Computed values

Formula & Case & Theory & Remark & Formation energy per atom relative to the bulk metal [eV] \\
\hline
a 2-atom Pd cluster on Si(111), with one CH3 on each top Si atom & lowest form found, unreacted with the surface & r2SCAN+rVV10 & this method missed its lab check; an atom lies within the surface; a much lower form may have been missed; rests on an intact structure that is metastable against reacting with the surface; a lower structure may have been missed; this method wrongly makes the bulk metal magnetic; the heaped form may be barely stable, or a saddle & 2.54 \\